Calculated properties

CsBaInSe3 (Cmcm), (010)-oriented surface
functional: r²SCAN+rVV10
E_surf: 0.23 J m⁻²

AcAgSi (I41md), (110) surface
functional: r2SCAN
E_surf: 0.99 J m⁻²

Li2RuGe (F-43m), (111)-oriented surface
functional: r2SCAN
E_surf: 0.89 J m⁻²

SrPt3 (R-3m), (0001) surface
functional: r2SCAN
E_surf: 1.30 J m⁻²

CaAg (Cmcm), (111)-oriented surface
functional: r2SCAN
E_surf: 0.64 J m⁻²

BaPb3 (Pm-3m), (100)-oriented surface
functional: r²SCAN+rVV10
E_surf: 0.55 J m⁻²

NaLuO2 (R-3m), (0001)-oriented surface
functional: r2SCAN
E_surf: 1.01 J m⁻²

A-type Pr2O3, (0001)-oriented surface
functional: r2SCAN
E_surf: 0.93 J m⁻²

Hf2ReAl (Fm-3m), (100)-oriented surface
functional: r²SCAN+rVV10
E_surf: 2.68 J m⁻²

2H-WSe2, (0001)-oriented surface
functional: r²SCAN+rVV10
E_surf: 0.19 J m⁻²

CsLaRu4Ge4 (P4/mmm), (001)-oriented surface, another termination
functional: PBE
E_surf: 0.43 J m⁻²

ZnSc2Al2O7 (R3m), (10-17)-oriented surface
functional: r2SCAN
remark: may be polar
E_surf: 1.63 J m⁻²

HfSeS (P2/m), (10-1) surface
functional: r²SCAN+rVV10
E_surf: 0.30 J m⁻²

BaRu2Sb2 (I4/mmm), (001) surface
functional: r²SCAN+rVV10
E_surf: 0.78 J m⁻²

ThAuAs (P4/nmm), (001) surface
functional: r²SCAN+rVV10
E_surf: 1.00 J m⁻²

Lu2HfO4I2 (P-3m1), (0001)-oriented surface
functional: r²SCAN+D4
E_surf: 0.10 J m⁻²